DFT results

formula; symmetry; system; theory; remark; result
Y5GaTe4 (yttrium gallium telluride); I4/m, tetragonal; (001)-oriented surface; r2SCAN; on (001), with the saddle 0.05 eV below the gas; ΔE‡_diss from NH3(g) (r²SCAN) 0.00 eV
CoSc5Se5 (cobalt scandium selenide); C2/m, monoclinic; (010)-oriented surface; r2SCAN; on (010), with the saddle 0.82 eV below the gas; ΔE‡_diss from NH3(g) (r²SCAN) 0.00 eV
CaSmHf8C3N7; P2/m, monoclinic; (113)-oriented surface; r2SCAN; on (113), with the saddle 0.25 eV below the gas; ΔE‡_diss from NH3(g) (r²SCAN) 0.00 eV
Ti3V2As3 (titanium vanadium arsenide); P63/mcm, hexagonal; (10-10)-oriented surface; the study of a molecule's splitting in DFT (r²SCAN, on a path from the gas that only a learned potential relaxed); on (10−10); ΔE‡_diss from NH3(g) (r²SCAN) 0.00 eV
Co2CrGe (cobalt chromium germanide); Fm-3m, cubic; (110)-oriented surface; r2SCAN; on (110), with the saddle 0.25 eV below the gas; ΔE‡_diss from NH3(g) (r²SCAN) 0.00 eV
Sr2HgGa intermetallic; Fm-3m, cubic; (110)-oriented surface; r2SCAN; on (110), N next to Sr, H to Ga and Sr; "ΔE‡_diss from NH3(g) (r²SCAN) 0.23 eV; dissociation barrier of adsorbed NH3 (r2SCAN) 0.92 eV; r2SCAN TS energy for NH3 dissociation relative to the gas-phase molecule and clean surface 0.23 eV; dissociative chemisorption energy of NH3 with fragments on neighbouring sites at the r²SCAN level -1.11 eV"
BaMg2AsN; Cmcm, orthorhombic; (112)-oriented surface; r2SCAN; on (112), with the saddle 0.68 eV below the gas; ΔE‡_diss from NH3(g) (r²SCAN) 0.00 eV
Fe4AlSi3 (iron aluminum silicide); R3, rhombohedral; (11-23)-oriented surface; r2SCAN; on the Fe2AlSi side of (11−23), with the saddle 0.07 eV below the gas; ΔE‡_diss from NH3(g) (r²SCAN) 0.00 eV
Sc4As3Se; P-6m2; (10-10) surface; r2SCAN; on the As side of (10−10), with the saddle 0.33 eV below the gas; ΔE‡_diss from NH3(g) (r²SCAN) 0.00 eV
Ba5Zn3O (barium zinc oxide); P4/mmm, tetragonal; (001)-oriented surface; r2SCAN; on the BaO side of (001), with the saddle 0.32 eV below the gas; ΔE‡_diss from NH3(g) (r²SCAN) 0.00 eV
TiFe14Co26Ni4Cu2Ga16Ge; Pm, monoclinic; (001)-oriented surface; r2SCAN; on the TiNi2Cu2Ga2Ge side of (001), with the saddle 0.23 eV below the gas; ΔE‡_diss from NH3(g) (r²SCAN) 0.00 eV
Sr2CaAs4 (strontium calcium arsenide); Fdd2, orthorhombic; (010)-oriented surface; r2SCAN; on (010), N next to Ca and Sr, H to As and Ca; "ΔE‡_diss from NH3(g) (r²SCAN) 0.13 eV; dissociation barrier of adsorbed NH3 (r2SCAN) 0.96 eV; r2SCAN TS energy for NH3 dissociation relative to the gas-phase molecule and clean surface 0.13 eV"
Nd4SmTbTa2N8; C2, monoclinic; (20-1)-oriented surface; r2SCAN; on the Nd2TbTaN3 side of (20−1), with the saddle 0.31 eV below the gas; ΔE‡_diss from NH3(g) (r²SCAN) 0.00 eV
UZrC2; R-3m; (10-14) surface; r2SCAN; on (10−14), with the saddle 0.16 eV below the gas; ΔE‡_diss from NH3(g) (r²SCAN) 0.00 eV
LuMgNi4; F-43m; (111) surface; r2SCAN; on the second side of (111), with the saddle 0.90 eV below the gas; ΔE‡_diss from NH3(g) (r²SCAN) 0.00 eV
CaMg6Cu6; Immm; (011) surface; r2SCAN; on the CaCu2 side of (011), with the saddle 0.01 eV below the gas; ΔE‡_diss from NH3(g) (r²SCAN) 0.00 eV
YCr4C4 (yttrium chromium carbide); I4/m, tetragonal; (100)-oriented surface; r2SCAN; on (100), with the saddle 0.54 eV below the gas; ΔE‡_diss from NH3(g) (r²SCAN) 0.00 eV
HfSi (hafnium silicide); Cmcm, orthorhombic; (101)-oriented surface; r2SCAN; on (101), nearest to Hf and Si; "ΔE‡_diss from NH3(g) (r²SCAN) 0.04 eV; dissociation barrier of adsorbed NH3 (r2SCAN) 1.21 eV; r2SCAN TS energy for NH3 dissociation relative to the gas-phase molecule and clean surface 0.04 eV; dissociative chemisorption energy of NH3 with fragments on neighbouring sites at the r²SCAN level -0.90 eV"
TiMnFe2Ni4Sb4; P-42m, tetragonal; (110)-oriented surface; r2SCAN; on the Ni side of (110), with the saddle 0.41 eV below the gas; ΔE‡_diss from NH3(g) (r²SCAN) 0.00 eV
Ba4Ge3Bi; Amm2, orthorhombic; (001)-oriented surface; r2SCAN; on the first side of (001), N next to Ba, H to Ba and Ge; "ΔE‡_diss from NH3(g) (r²SCAN) 0.19 eV; dissociation barrier of adsorbed NH3 (r2SCAN) 0.79 eV; r2SCAN TS energy for NH3 dissociation relative to the gas-phase molecule and clean surface 0.19 eV; dissociative chemisorption energy of NH3 with fragments on neighbouring sites at the r²SCAN level -0.99 eV"
CaAgGe; Pnma; (101) surface; r2SCAN; on (101), N next to Ca, H to Ca and Ge; "ΔE‡_diss from NH3(g) (r²SCAN) 0.29 eV; dissociation barrier of adsorbed NH3 (r2SCAN) 1.13 eV; r2SCAN TS energy for NH3 dissociation relative to the gas-phase molecule and clean surface 0.29 eV"
Ba3ZnO (barium zinc oxide); Pnma, orthorhombic; (100)-oriented surface; r2SCAN; on (100), with the saddle 0.19 eV below the gas; ΔE‡_diss from NH3(g) (r²SCAN) 0.00 eV
Y3GaS2 (yttrium gallium sulfide); Immm, orthorhombic; (001)-oriented surface; r2SCAN; on (001), N next to Y, H to Ga and Y; "ΔE‡_diss from NH3(g) (r²SCAN) 0.02 eV; dissociation barrier of adsorbed NH3 (r2SCAN) 1.00 eV; r2SCAN TS energy for NH3 dissociation relative to the gas-phase molecule and clean surface 0.02 eV; dissociative chemisorption energy of NH3 with fragments on neighbouring sites at the r²SCAN level -0.77 eV"
LaCuGeN; P4/nmm, tetragonal; (111)-oriented surface; r2SCAN; on (111), with the saddle 0.12 eV below the gas; ΔE‡_diss from NH3(g) (r²SCAN) 0.00 eV
Sc2CSe; P63/mmc, hexagonal; (10-10)-oriented surface; r2SCAN; on (10−10), with the saddle 0.35 eV below the gas; ΔE‡_diss from NH3(g) (r²SCAN) 0.00 eV
ThNiAuGaAl; P4/nmm, tetragonal; (112)-oriented surface; r2SCAN; on (112), with the saddle 0.27 eV below the gas; ΔE‡_diss from NH3(g) (r²SCAN) 0.00 eV
ThAu2AlSi (thorium gold aluminum silicide); P4/nmm, tetragonal; (112)-oriented surface; r2SCAN; on (112), with the saddle 0.21 eV below the gas; ΔE‡_diss from NH3(g) (r²SCAN) 0.00 eV
Sm2HfN3 (samarium hafnium nitride); P-3m1, trigonal; (10-12)-oriented surface; r2SCAN; on (10−12), with the saddle 0.32 eV below the gas; ΔE‡_diss from NH3(g) (r²SCAN) 0.00 eV
CaNi4In intermetallic; F-43m, cubic; (100)-oriented surface; r2SCAN; on (100), with the saddle 0.12 eV below the gas; ΔE‡_diss from NH3(g) (r²SCAN) 0.00 eV
Sc2CO; P-6m2, hexagonal; (10-10)-oriented surface; r2SCAN; on the ScC side of (10−10), with the saddle 0.80 eV below the gas; ΔE‡_diss from NH3(g) (r²SCAN) 0.00 eV
Th4Ge3Bi; I4/mmm, tetragonal; (100)-oriented surface; r2SCAN; on (100), with the saddle 0.08 eV below the gas; ΔE‡_diss from NH3(g) (r²SCAN) 0.00 eV
Sr4Zn2Ge (strontium zinc germanide); Pnma, orthorhombic; (101)-oriented surface; r2SCAN; on the first side of (101), with the saddle 0.22 eV below the gas; ΔE‡_diss from NH3(g) (r²SCAN) 0.00 eV